Simulation summary

reaction B2* → 2 B* on Ru/Si-terminated CsCl-type RuSi(110) by RPBE//rev-vdW-DF2 -> E$_{TS}$ − E$_{IS}$, with the adsorbed reactant as initial state 0.73 eV
the reaction Ir(CH3C(CH2)CH3)F5* → IrF5* + CH3C(CH2)CH3* on Al/Ir-terminated IrAl(110) by r2SCAN+rVV10//rev-vdW-DF2 (remark: the same calculation in rev-vdW-DF2 missed its lab check; the path may rise further; only an estimate, as no saddle converged) -> E$_{TS}$ − E$_{IS}$, with the adsorbed reactant as initial state 0.21 eV
reaction Ru(Me-amd)2(CO)2* → Ru(Me-amd)(CO)2* + Me-amd* on Ru(10-15), Me-amd: N,N'-dimethylacetamidinate by rev-vdW-DF2 (remark: this method missed its lab check) -> E$_{TS}$ − E$_{IS}$, with the adsorbed reactant as initial state 0.14 eV, E$_{a}$,app (from the gas-phase reactant) -5.53 eV
elementary step Mo(C$_{2}$H$_{5}$)F$_{3}$* + * → MoF$_{3}$* + C$_{2}$H$_{5}$* on Mo(110) by rev-vdW-DF2 (remark: this method missed its lab check) -> E$_{TS}$ − E$_{IS}$, with the adsorbed reactant as initial state 0.48 eV
SiH$_{2}$Cl(a) → SiH$_{2}$(a) + Cl(a) on NiSi(111)-Ni/Si by optB88-vdW//rev-vdW-DF2 (remark: the same calculation in rev-vdW-DF2 missed its lab check) -> E$_{TS}$ − E$_{IS}$, with the adsorbed reactant as initial state 0.46 eV
reaction Si(CH3)2(N(C(CH3)(NCH3))(CH3))* → Me-amd* + Si(CH3)2* on Ir(111), Me-amd: N,N'-dimethylacetamidinate by optB88-vdW//rev-vdW-DF2 (remark: the same calculation in rev-vdW-DF2 missed its lab check) -> E$_{TS}$ − E$_{IS}$, with the adsorbed reactant as initial state 0.32 eV
cyclo[C(CHCH)CCHCHCH]* → cyclo[C(CHC)CCHCHCH]* + H* on Rh(211) by r2SCAN+rVV10//rev-vdW-DF2 (remark: the same calculation in rev-vdW-DF2 missed its lab check; the slab's lower magnetic state isn't used) -> E$_{TS}$ − E$_{IS}$, with the adsorbed reactant as initial state 0.60 eV
the reaction CH3C* → CH2C* + H* on Si-terminated tetragonal WSi2(112) by optB88-vdW//rev-vdW-DF2 (remark: the same calculation in rev-vdW-DF2 missed its lab check) -> E$_{TS}$ − E$_{IS}$, with the adsorbed reactant as initial state 1.29 eV
reaction AlH2(Cp)* → AlH(Cp)* + H* on Al/Co-terminated CoAl(110) by RPBE//rev-vdW-DF2 -> E$_{TS}$ − E$_{IS}$, with the adsorbed reactant as initial state 0.04 eV, E$_{a}$,app (from the gas-phase reactant) -2.26 eV
reaction Al(acac)(CH3)* → Al(acac)* + CH3* on Al/Sc-terminated Al3Sc(111), acac: acetylacetonate by optB88-vdW//rev-vdW-DF2 (remark: the same calculation in rev-vdW-DF2 missed its lab check) -> E$_{TS}$ − E$_{IS}$, with the adsorbed reactant as initial state 1.21 eV
decomposition of surface-bound WO$_{2}$Cl$_{2}$ to surface-bound WOCl$_{2}$ and oxygen adatom on W(110) by RPBE//rev-vdW-DF2 (remark: a pose with a barely broken bond is lower; the saddle has no imaginary mode on a rigid slab; it probably has a faster way to split; further bonds break past the saddle) -> E$_{TS}$ − E$_{IS}$, with the adsorbed reactant as initial state 0.14 eV
decomposition of surface-bound CHCHCHCC to surface-bound C$_{2}$H$_{2}$ and CHCC on silicon-terminated NbSi$_{2}$(10$\bar{1}$2) by optB88-vdW//rev-vdW-DF2 (remark: the same calculation in rev-vdW-DF2 missed its lab check; the barrier may be far too high, as the path may not begin at the reactant's lowest pose) -> E$_{TS}$ − E$_{IS}$, with the adsorbed reactant as initial state 1.68 eV